B2Mn2Rh [Cmmm, #65]
functional: r2SCAN
volume per atom: 10 Å3/atom

AsGaO4 [I-4, #82], using the GaVO4 cell parameters
functional: PBEsol
remark: doubtful
average As-site bond length (4 nearest neighbors): 1.712 Å

Ge2MgS2Se [Immm, #71]
functional: mBEEF
heat of formation: -0.5 eV atom⁻¹

Br6CaCdInNa [R3, #146]
functional: HSE06
heat of formation: -1.5 eV atom⁻¹

alpha-Sn, +4.5% shear, axes [110] and [001]
functional: r2SCAN
average nearest-neighbor distance: 2.824 Å
shortest bond length from Sn to its first coordination sphere: 2.824 Å
maximum first-shell bond length around tin: 2.866 Å

Au2S4SnZn [I-42m, #121]
functional: PBEsol+D3(BJ)
heat of formation: -0.3 eV atom⁻¹

Ta3W5 [Im-3m, #229]
functional: SCAN
DOS near E_F (about ±0.2 eV): 0.441 states/eV per atom

F6GaRh [R-3, #148]
functional: HSE06
calculated E_gap: 4.0 eV

V2TaSn [Cmcm], -1.5% biaxial strain in the (001) plane
functional: PBEsol
volume per atom: 16 Å3/atom

AlCuIrPt [F-43m, #216]
functional: PBEsol
heat of formation: -0.5 eV atom⁻¹

Na2BiInSe4 [P2/m]
functional: SevenNet-0 (machine-learned potential)
volume per atom: 26 Å3/atom

Al3HgSc6Zn2 [Cmmm, #65]
functional: HSE06
DOS near E_F (about ±0.4 eV): 0.439 states/eV per atom
frequency of the highest optical mode at Γ in the computed cell: 307.6 cm⁻¹
ΔH_mix relative to Sc2ZnAl (P4/mmm) and Sc2HgAl (P4/mmm): 3.931 meV per atom

NaLuPo2 [R-3m]
functional: vdW-DF-C09
compression modulus: 32 GPa

C15 NbCo2 [Fd-3m]
functional: HSE06
lowest optical phonon frequency at Γ (imaginary shown as negative): -98.97 cm⁻¹

GeSiTi [Imm2, #44]
functional: PBEsol
heat of formation: -0.4 eV atom⁻¹

CMo [Cmcm, #63], at 4 gigapascals
functional: PBEsol
volume per atom: 11 Å3/atom